DFT results

Q: What does DFT-LDA give for Ta7MoSi4 (space group Immm, no. 71) (two dopants in close proximity)?
A: The density of states within about 0.4 eV of the Fermi level is 0.650 states/eV per atom.